Simulation summary

r2SCAN+rVV10 run on triclinic ordered GeSe0.25S0.75 (P-1), Gd-for-Ge substitution, an ordered alloy, on the 2i site with 3 S neighbours at a mean 2.44 Å finished: distance from the Gd atom to its nearest neighbour, S (charge +1) = 2.77 Å, displacement of the Gd atom from the lattice site (charge +1) = 0.51 Å
HSE06 run on cubic ordered ZnSe0.25S0.75 (P-43m), Gd-for-Zn substitution, an ordered alloy finished: distance from the Gd atom to its nearest neighbour, S (charge +1) = 2.60 Å, displacement of the Gd atom from the lattice site (charge +1) = 0.08 Å